First-principles data

compound; symmetry; case; functional; E_surf [J/m^2]
HgZnTe₂; I4̄2d; (001) face; r2SCAN+rVV10; 0.4
HgGa2SiSb4; I-42m; (211) surface; r2SCAN meta-GGA; 0.6
Mn7Ni4Al5; P4mm; (001) surface; r2SCAN meta-GGA; 1.8
GaAs₅; Pbam; (110) face; r2SCAN+rVV10; 0.4
Li₃Pd₂Tl₄; P3̄m1; (011̄2) face; r2SCAN meta-GGA; 0.5
CdGeP₂ chalcopyrite; -; (103) face; r2SCAN meta-GGA; 0.8
SrLa₂Si₂S₂; R3̄m; (011̄5) face; DFT (PBEsol); 0.9
Sr2La; P4/nmm; (001) surface; r2SCAN meta-GGA; 0.4